| formula | space group | theory | formation energy from the elements [eV/atom] | experiment |
|---|---|---|---|---|
| zinc-blende AlAs | F-43m | PET-OMAD-S (machine-learned potential) | -0.43 | formation enthalpy -116.32 kJ/mol (298.15 K) |